{"compound": "BaBiFMg", "space_group": "P4/nmm, tetragonal", "system": "substitutional carbon impurity at the bismuth site", "method": "r2SCAN+rVV10 with HSE06 band edges", "emission width at 300 K (electron capture at charge 0) [eV]": 0.31}
{"compound": "Ga2GeN4Zn(101) slab", "space_group": "I-42m, tetragonal", "system": "terminated by a half layer of Zn, with N beneath, from the bulk band edges", "method": "hybrid DFT (HSE06)", "electron affinity [eV]": 3.5}
{"compound": "BaSr4O5", "space_group": "C2/m", "system": "neutral Sr vacancy, site 4i at 0.2 0 0.8, Sr-rich", "method": "DFT (r2SCAN)", "unrelaxed formation energy [eV]": 9.19, "change of net moment [μB]": 2}
{"compound": "Ru0.25Ni0.75Si", "space_group": "P213", "system": "random alloy", "method": "DFT (r2SCAN)", "remark": "Its Ni was calculated without spin, though such an ion may have a moment. In our three tests the state with spin was the lower, so these values may be a wrong state's", "volume [Å³ per atom]": 12}